First-principles data

an F-decorated O vacancy near the Al2O3 interface on the In-terminated InP(001) surface (0.1 Å into the amorphous Al2O3 from interface 1, the upper cation-terminated (001) face of InP against Al2O3) was studied in TASK (remark: one site in one model; one charge is only metastable; includes a wider rearrangement of the stack; the same calculation in HSE06 missed its lab check), where its E(0/-1) − E_V, with E_V of InP equals 2.04 eV.